DFT results

half-Heusler ScNiBi | r2SCAN meta-GGA | theoretical density 8.67 g/cm³ | energy above the convex hull of competing phases -136 meV per atom | atomization energy per atom 4.36 eV/atom
hexagonal DyAl$_3$ (P6$_3$/mmc) | r2SCAN meta-GGA | theoretical density 5.30 g/cm³ | energy above the convex hull of competing phases 6 meV per atom | DOS at E$_F$ 0.23 per eV per atom; vs experimental value: DyAl3 (phase not stated): density 5.267 g/cm³ (X-ray density)
Mg4Te3Se (P-4m2) | r2SCAN+rVV10 | theoretical density 3.70 g/cm³ | energy above the convex hull of competing phases 19 meV per atom | atomization energy per atom 3.31 eV/atom
Mn2Fe3Ga3 (C2/m) | r2SCAN meta-GGA | theoretical density 7.71 g/cm³ | energy above the convex hull of competing phases 147 meV per atom | atomization energy per atom 3.66 eV/atom | DOS at E$_F$ 0.58 per eV per atom
Cu2InAlSeS3 (P1) | r2SCAN meta-GGA | theoretical density 4.49 g/cm³ | energy above the convex hull of competing phases 25 meV per atom | atomization energy per atom 3.91 eV/atom
monoclinic Sc$_6$Te$_2$Se (C2/m) | r2SCAN meta-GGA | theoretical density 4.89 g/cm³ | energy above the convex hull of competing phases 28 meV per atom | atomization energy per atom 4.47 eV/atom | DOS at E$_F$ 0.59 per eV per atom
monoclinic AsSeS (C2/m) | r2SCAN+rVV10 | theoretical density 4.55 g/cm³ | energy above the convex hull of competing phases 108 meV per atom | atomization energy per atom 2.97 eV/atom
rock-salt lanthanum monoantimonide (Fm$\bar{3}$m), without spin polarization | r2SCAN+rVV10 | theoretical density 6.20 g/cm³ | atomization energy per atom 5.01 eV/atom | DOS at E$_F$ 0.071 per eV per atom; vs experimental value: LaSb (Fm-3m): cohesive energy 913 kJ/mol, or 4.73 eV per atom (heats of formation)